Simulation summary

1. an isolated pair of neutral Te and W atoms, lowest electronic state found, the interaction energy over the bare nuclei's repulsion: scalar-relativistic r2SCAN (remark: not checked against measurements; lacks spin-orbit coupling, which matters here) screening function at r = 1.1 Å 0.00387, screening function at r = 1.2 Å 0.00277, screening function at r = 1.3 Å 0.00200, screening function at r = 1.4 Å 0.00143, screening function at r = 1.5 Å 0.00101, screening function at r = 1.6 Å 0.000673
2. one Ar atom on free-standing graphene with a 21.8° tilt boundary of pentagons and heptagons: rev-vdW-DF2 on r2SCAN+rVV10 geometries (remark: r2SCAN+rVV10 missed its lab check on the few such cases measured) physisorption binding energy Eb (negative for a bound state) -0.097 eV
3. otherwise clean Si(001)-2×1 with rebonded SB steps, reaction CH3* + H* → CH4(g) (recombinative desorption) at the two atoms of the upper terrace's last dimer (Si-CH3 and Ge-H), 4.73 nm² cell: r2SCAN+rVV10 (remark: the steps were kept buckled, though a level form with spins is lower in some methods) transition-state interatomic distance of the C–H bond made in the reaction 1.41 Å, transition-state interatomic distance of the Si–C bond broken in the reaction 2.12 Å, transition-state interatomic distance of the Ge–H bond broken in the reaction 2.01 Å, lower bound on the size of the imaginary frequency along the reaction coordinate at the TS 1197 cm^-1
4. coincidence interface of Mo(110) with Ti-terminated TiN(111), 14:13 coincidence cell, rotation angle 0.8°, TiN strained by 0.2% and -2.7%: RPBE (remark: the same calculation in r2SCAN missed its lab check; an idealized interface) W_adh 4.44 J/m2
5. SiH3(NEt2) adsorbed on bare cubic TaN(100), distorted, coverage 0.65 per nm², reacted: split into SiC4H11N (on N and Ta) and 2 × H (on Ta), 2 Si-H bonds opened: r2SCAN+rVV10 (remark: this method missed its lab check; the thin slab distorts; the surface is metastable, as it has a lower form; other products may be lower) ΔE_ads, reactive, from the gas phase (exothermic < 0) -2.38 eV
6. methylated amorphous SiO2 (a model of SiOCH), with 2.8 Si-CH3 and 1.4 OH per nm², reaction aniline → NHPh* + H* (by N-H scission, opening one of the surface's Si-O bonds), 1.45 nm² cell, gas at 10 Pa: transition-state theory on rev-vdW-DF2//r2SCAN+rVV10 (remark: this method missed its lab check on sticking probabilities; one patch of a glass that a learned potential made; the product can fall back, so it assumes a further step that takes 1 s; the slab may have a lower form) log₁₀ of the net reaction rate per surface site (s⁻¹) at 150 °C, side reactions ignored -10.6, log₁₀ of the net reaction rate per surface site (s⁻¹) at 250 °C, side reactions ignored -11.2, log₁₀ of the net reaction rate per surface site (s⁻¹) at 350 °C, side reactions ignored -11.6, log₁₀ of the net reaction rate per surface site (s⁻¹) at 450 °C, side reactions ignored -11.8
7. HfO2 in the monoclinic P21/c phase, pinned to the (011) surface mesh of the polar phase at -2% biaxial strain, own lowest-energy film orientation: r2SCAN+rVV10 mean qB(Hf) 2.73 e, mean qB(O) -1.37 e
8. gaseous NbMe4, name: tetramethylniobium: ωB97M-V without VV10//ωB97X-D3(BJ) net dipole moment 0.00 D
9. amorphous InGaZnO_x (In/Ga/Zn molar ratio 3/1/2), O atom (bonded to 2 In and 2 Zn; 3.44 Å from the defect) at interstitial H (charge -1; as H on metal; nearest metals In at 1.8 Å, Ga at 2.2 Å, Zn at 2.3 Å, In at 3.1 Å and In at 3.3 Å): r2SCAN meta-GGA (remark: such values missed their lab check; a learned potential made the glass; usually not the lowest form at this charge; the sign means little, as η is near 1) ¹⁷O quadrupolar coupling constant C_Q -2.42 MHz, electric field gradient asymmetry parameter 0.92
10. gas-phase dissociative ionization e⁻ + InHMeCl → InHMe + Cl⁺ + 2 e⁻: PBE0-D3(BJ)//ωB97X-D3(BJ) (remark: not checked against measurements) 0 K thermochemical limit for the reaction 17.19 eV
11. RuAl [#221], native aluminum interstitial, forcing a single Ru atom off its regular site: RPBE + defect scattering theory (remark: not checked against measurements; may not be converged with the cell's size; less reliable, as a host atom has left its site; may depend on the cell's size) dilute-limit defect resistivity per at.% 21.7 μΩ cm per at.%
12. amorphous InGaZnO_x (In/Ga/Zn molar ratio 1/1/2), O atom (neighbours Zn at 1.96 Å (which has 3 O), Zn at 2.07 Å (5 O), In at 2.11 Å (5 O), Zn at 2.16 Å (5 O), In at 2.63 Å (6 O); 2.66 Å from the defect) at interstitial H (charge -1; as H on metal; nearest metals Zn at 1.7 Å, Zn at 1.7 Å, Zn at 2.7 Å, In at 2.9 Å and Zn at 3.0 Å): LAK on r2SCAN geometries (remark: such values missed their lab check; a learned potential made the glass; usually not the lowest form at this charge) ¹⁷O quadrupolar coupling constant C_Q -1.09 MHz, electric field gradient asymmetry parameter 0.50
13. Ti(HN(CH3)2)(NH2)Cp adsorbed on N/Ti-terminated TiN(100): r2SCAN+rVV10//rev-vdW-DF2 (remark: the same calculation in rev-vdW-DF2 missed its lab check) ΔE_form (ref. Ti(s), CH4(g), NH3(g), H2(g)) 4.93 eV
14. amorphous InGaZnO4 (a-InGaZnO4), Zn atom (bonded to 4 O; 3.81 Å from the defect) at interstitial H (charge -1; as a hydroxyl; nearest metals Zn at 2.2 Å, Zn at 2.3 Å, Ga at 2.4 Å, In at 2.7 Å and In at 3.0 Å): LAK on r2SCAN geometries (remark: such values missed their lab check; a learned potential made the glass; it may ionize in a larger cell; metals trap two of the electrons, and in HSE06 such forms are almost never as stable as charge +1; includes a lasting rearrangement of the glass) nuclear quadrupole coupling constant C_Q of ⁶⁷Zn -20.7 MHz
15. the reaction Mo(NH)F3* + H* → Mo(NH)F2* + HF* on Mo/N-terminated β-Mo2N(001): harmonic transition-state theory on rev-vdW-DF2 (remark: this method missed its lab check on barriers) lg(kf/s⁻¹) at 200 °C, site-normalised, unit coverages -10.7, lg(kf/s⁻¹) at 300 °C, site-normalised, unit coverages -6.3, lg(kf/s⁻¹) at 400 °C, site-normalised, unit coverages -3.3, log10 of the reverse rate coefficient in s⁻¹ per surface site at 300 °C, for unit coverages of the reacting species 9.3
16. free-standing rutile (P42/mnm) TiO2(100) slab with 6 cation layers, 2×2 cell, with 3 × (O replaced by 2 F) on each face per 54 Å² cell: r2SCAN+rVV10 (remark: not checked against measurements) ⟨q_Bader⟩ of cations in cation layer 1 (surface layer = 1, average of both faces) 2.35 e, ⟨q_Bader⟩ of cations in cation layer 2 (surface layer = 1, average of both faces) 2.36 e, ⟨q_Bader⟩ of cations in cation layer 3 (surface layer = 1, average of both faces) 2.36 e
17. the gas-phase dissociative electron attachment e⁻ + AlMe2(OAc) → AlMe(OAc) + CH3⁻: r2SCAN-D4//ωB97X-D3(BJ) (remark: not checked against measurements) 0 K thermochemical limit for the reaction 3.55 eV
18. Si36N22C28H54 model of a-SiCN:H at 39 at% H, reaction Si-C + H2 → Si-H + H-C of one molecule with one Si-C bond, at the bond with the most stable TS found: rev-vdW-DF2 on r2SCAN+rVV10 geometries (remark: barely checked against measurements; the glass is a bond-switching model; probably about 0.2 eV too low, to judge by coupled cluster on molecules) energy barrier relative to the most stable pre-reaction complex at the bond 1.95 eV
19. gaseous SnCl3(O2CH), name: trichloro(formato)tin: B2GP-PLYP-D3(BJ)//ωB97X-D3(BJ) (remark: not checked against measurements) vertical ionization energy 11.70 eV, IP_ad (cation rearranges during geometry optimization) 10.62 eV, vertical first electron affinity 1.04 eV, adiabatic electron affinity EA_ad 2.43 eV, vertical detachment energy of the anion 3.79 eV
20. gas-phase dissociative electron attachment e⁻ + SeH(OEt) → SeH + OEt⁻: B2GP-PLYP-D3(BJ)//ωB97X-D3(BJ) (remark: not checked against measurements) 0 K thermochemical limit for the reaction 0.52 eV
21. BN [F-43m], coherent twin boundary on (111), a rotation twin, repeated every 36 Å: TASK on r2SCAN geometries (remark: not checked against measurements; a shift away from the gap comes only from the repetition) theoretical band-gap shrinkage -0.047 eV, valence band maximum relative to that of the perfect crystal 0.014 eV, conduction-band-edge shift with respect to the defect-free crystal, ΔE_CBM 0.061 eV
22. zero-bias MIM junction of FE Hf0.5Zr0.5O2(111) (Pca2_1) with Ru(0001) on both sides, abrupt monodomain MFM stack, ordered alloy of 10 cation layers, hcp Ru strained to the ferroelectric's lattice, P with respect to cubic fluorite: TASK on r2SCAN+rVV10 geometries (remark: not checked against measurements) E⊥ in the film (normal to the film plane, negative if opposing P) 1.0 MV/cm
23. amorphous Ga-Zn mixed oxide with a molar Ga-to-Zn ratio of 1:2, Ga atom (bonded to 4 O; 2.80 Å from the defect) at interstitial H (charge +1; as a hydroxyl; nearest metals Zn at 2.3 Å, Ga at 2.4 Å, Ga at 2.8 Å, Zn at 3.0 Å and Zn at 3.1 Å): LAK on r2SCAN geometries (remark: such values missed their lab check; a learned potential made the glass; includes a lasting rearrangement of the glass) ⁷¹Ga C_Q 7.3 MHz
24. the gas-phase reaction HfCl3(OtBu) → HfCl2(OtBu) + Cl: a collision-limit estimate on ωB97M(2)//PBE0-D3(BJ) (remark: not checked against measurements) maximum possible log10 k∞ at 200 °C, k∞ in s⁻¹ -38.8, maximum possible log10 k∞ at 300 °C, k∞ in s⁻¹ -29.0, maximum possible log10 k∞ at 400 °C, k∞ in s⁻¹ -22.1